DFT results

LDA on PBEsol geometries run on a-Ir₅₀Ti₅₀, melt-and-quench method (remark: a learned potential made the glass) finished: Fermi-level density of states = 0.80 states/(eV atom)
rev-vdW-DF2//r²SCAN+rVV10 run on initially bare rutile SnO2(110), after replacing 7.0 O per nm² by 2 F each, reaction O(surface) + F2(g) → 2 F(surface) + 1/2 O2(g), 1.29 nm² cell (remark: not checked against measurements; a rebuilt layer, which a real surface needn't reach; sensitive to the slab's thickness) finished: cumulative average reaction energy up to this coverage, starting from zero = -4.06 eV
optB86b-vdW run on GaSe, 4 layers, AbbA CaaC AccA CbbC stacking order, site letters run upward through the stack, cations lowercase and anions uppercase (remark: not checked against measurements; sensitive to the choice of valence shells) finished: layer-layer binding energy per vdW interface = 18.68 meV/Å²
PBEsol on r²SCAN geometries run on Os [P63/mmc], Cd migration by the vacancy mechanism, on Os's site, paired with a vacancy of Os (remark: not checked against measurements) finished: migration energy in the (001) plane = 3.27 eV, upper-bound activation energy for migration in three dimensions = 3.44 eV, maximum saddle-point energy of the dopant-moving jumps, with the lowest dopant–vacancy pair as zero = 1.28 eV, binding energy of the solute–vacancy pair (positive values mean binding) = 0.68 eV
PBEsol on HSE06 geometries run on zinc-blende Si₀.₅Ge₀.₅, Fe_{Si}, an ordered alloy, charge -1, spin 5/2, about Td symmetry, nucleus: Si with 4 Ge at 2.39 to 2.40 Å, 7.85 Å from the atom with the most spin, mean of 12 alike (remark: the ground state is unsure) finished: net spin within the atom's Voronoi cell = 0.011 electrons
r2SCAN run on a-InGaZnO (In:Ga:Zn = 1:2:1), O atom (bonded to 1 In, 1 Ga and 1 Zn; 3.40 Å from the defect) at an O vacancy (charge 0; the missing O was bonded to 1 In and 2 Ga; nearest metals Ga at 1.4 Å, Ga at 1.5 Å, In at 3.3 Å, In at 3.4 Å and Ga at 3.5 Å) (remark: not checked against measurements; a learned potential made the glass; includes a lasting rearrangement of the glass; with the core hole its sign may differ) finished: initial-state ΔBE(O 1s) vs. the O mean in the defect-free film = -0.24 eV, O 1s BE shift (initial state only, same atom, defective minus pristine) = 0.28 eV
r²SCAN+rVV10 run on β-Si3N4(0001) with 6.0 NH2 and 6.0 NH per nm², etch step (*N)SiF3 + HF(g) → *NH + SiF4(g) (HF breaking the last Si-N back bond; once the site has reacted with 2 HF; the site also has a dative bond), 1.50 nm² cell (remark: other bonds change too; the reference surface relaxed to a lower form; the saddle covers only a later part of the step) finished: ZPE(TS) − ZPE(adsorbed state) = 0.07 eV, ZPE(TS) − ZPE(separated reactants) = 0.09 eV
r2SCAN run on amorphous In2O3, O atom (bonded to 4 In; 2.49 Å from the defect) at interstitial H (charge -1; as a hydroxyl; nearest metals In at 2.5 Å, In at 2.6 Å, In at 2.7 Å, In at 2.9 Å and In at 3.0 Å) (remark: not checked against measurements; a learned potential made the glass; it may ionize in a larger cell; metals trap two of the electrons, and in HSE06 such forms are almost never as stable as charge +1; without the cell's charged background, about 0.2 eV higher per unit of positive charge; with the core hole its sign may differ) finished: initial-state ΔBE(O 1s) vs. the O mean in the defect-free film = 0.06 eV, O 1s BE shift (initial state only, same atom, defective minus pristine) = 0.11 eV
rev-vdW-DF2 run on bare Re(0001), ordered monolayer of the carboxylic acid C5H10O2 (R-COOH → RCOO* + ½ H2, R = butyl), 4.36 molecules per nm², 2 per cell (remark: not checked against measurements) finished: reaction energy per molecule relative to the uncoated surface and gas-phase molecules (negative = favorable) = -1.80 eV, area-normalised energy of reaction between the uncoated substrate and the vapour (negative when exothermic) = -7.8 eV/nm², work function of the unfunctionalized surface = 5.28 eV
r²SCAN+rVV10 on rev-vdW-DF2 geometries run on pristine (10-10) face of AlN, ordered monolayer of the alcohol C10H5F17O (R-OH → RO* + H*, R = 1H,1H,2H,2H-perfluorodecyl, H* on a surface anion), areal density 3.24 nm⁻², 1-molecule supercell (remark: not checked against measurements) finished: reaction energy per molecule relative to the uncoated surface and gas-phase molecules (negative = favorable) = -4.16 eV
PBEsol on HSE06 geometries run on diamond cubic Si [Fd-3m], Cl_{Si}, charge 0, spin 1/2, about C1 symmetry, nucleus: Si with 3 Si at 2.30 to 2.31 Å, 4.35 Å from the atom with the most spin (remark: may be spin-contaminated) finished: net spin within the atom's Voronoi cell = 0.099 electrons
r²SCAN ΔSCF on r²SCAN+rVV10 geometries run on bare, unpassivated (100) TiN, N atom (bonded to 2 C and Hf, and to Ti of the surface; N-C 1.46 to 1.47 Å, N-Hf 2.29 Å, N-surface Ti 2.28 Å; one of 2 alike) of intact adsorbed HfCp(NMe2)3, surface coverage 0.86 nm⁻² (remark: not checked against measurements) finished: initial-state part of the N 1s shift (relative to N bonded to 2 C and Hf in gaseous HfCp(NMe2)3, a mean over 3 such atoms, after adding the adsorbate-free surface's work function) = 0.90 eV